First-principles data

PET-MAD-S 1.6 (machine-learned potential) run on Nb2AsP (space group Imm2) finished: modulus of rigidity (Hill average) = 93.18 GPa, Young's modulus (Voigt–Reuss–Hill average) = 234.8 GPa
PET-MAD-S 1.6 (machine-learned potential) run on NbSiC2 (space group R3m) finished: modulus of rigidity (Hill average) = 96.51 GPa, Young's modulus (Voigt–Reuss–Hill average) = 248.8 GPa, elastic constant C11 = 347.6 GPa, elastic constant C12 = 72.81 GPa, elastic constant C13 = 138.9 GPa, elastic constant C33 = 386.8 GPa
PET-OMAD-S (machine-learned potential) run on TiSnS4 (space group Imma) finished: modulus of rigidity (Hill average) = 26.38 GPa, Young's modulus (Voigt–Reuss–Hill average) = 65.34 GPa, Poisson's ratio (Voigt–Reuss–Hill average) = 0.238, longitudinal sound velocity vl (polycrystalline) = 4.452 km s⁻¹, transverse wave speed cT in a polycrystalline solid = 2.609 km s⁻¹, elastic Debye temperature θD = 311.9 K
PET-MAD-S 1.6 (machine-learned potential) run on VScZr5Te2 (space group Amm2, orthorhombic) finished: modulus of rigidity (Hill average) = 46.00 GPa, Young's modulus (Voigt–Reuss–Hill average) = 119.3 GPa, maximum zone-centre vibrational frequency of the computational cell = 260.4 cm⁻¹, ΔE_mix vs. P-62m Zr6VTe2 and P-62m Sc6VTe2 = 25.73 meV/atom, Poisson's ratio (Voigt–Reuss–Hill average) = 0.297, longitudinal sound velocity vl (polycrystalline) = 4.813 km s⁻¹
GFN1-xTB (tight binding) run on ordered Ge0.7Si0.3 (space group Imm2, orthorhombic) finished: modulus of rigidity (Hill average) = 37.38 GPa, Young's modulus (Voigt–Reuss–Hill average) = 95.89 GPa, Poisson's ratio (Voigt–Reuss–Hill average) = 0.283, Vickers hardness (empirical model) = 5.644 GPa, longitudinal sound velocity vl (polycrystalline) = 5.437 km s⁻¹, transverse wave speed cT in a polycrystalline solid = 2.993 km s⁻¹
rigid-ion Morse (force field) run on BaSr2Sn3O9 (space group P-3m1) finished: modulus of rigidity (Hill average) = 92.13 GPa, Young's modulus (Voigt–Reuss–Hill average) = 230.6 GPa, maximum zone-centre vibrational frequency of the computational cell = 828.9 cm⁻¹, Poisson's ratio (Voigt–Reuss–Hill average) = 0.251, longitudinal sound velocity vl (polycrystalline) = 6.490 km s⁻¹, transverse wave speed cT in a polycrystalline solid = 3.740 km s⁻¹
GFN1-xTB (tight binding) run on ordered AlAs0.75P0.25 (space group P-43m, cubic) finished: modulus of rigidity (Hill average) = 30.47 GPa, Young's modulus (Voigt–Reuss–Hill average) = 79.72 GPa, maximum zone-centre vibrational frequency of the computational cell = 386.7 cm⁻¹, ΔE_mix vs. F-43m AlAs and F-43m AlP = -20.06 meV/atom, Poisson's ratio (Voigt–Reuss–Hill average) = 0.308, Vickers hardness (empirical model) = 4.601 GPa
GGA-PBE run on WMo2O9 (space group Cmmm, orthorhombic) finished: modulus of rigidity (Hill average) = 105.7 GPa, Young's modulus (Voigt–Reuss–Hill average) = 261.7 GPa, maximum zone-centre vibrational frequency of the computational cell = 903.3 cm⁻¹, Poisson's ratio (Voigt–Reuss–Hill average) = 0.238, longitudinal sound velocity vl (polycrystalline) = 8.067 km s⁻¹, transverse wave speed cT in a polycrystalline solid = 4.733 km s⁻¹